First-principles data

Pu4As3P (space group Pm-3m) by PET-OMat-S (machine-learned potential) => ΔEf -1.16 eV per atom